DFT results

1. Al2AsSb [Fdd2]: GW (G₀W₀@r2SCAN) calculated band gap 1.85 eV
2. Zn2BeTeSe2 [Cm]: GLLB-SC calculated band gap 2.23 eV
3. vanadium titanium oxide V2TiO5 [Cmcm]: HSE12 calculated band gap 2.60 eV
4. intermetallic LaPd3RhHg [R3m]: PBEsol calculated band gap 0.00 eV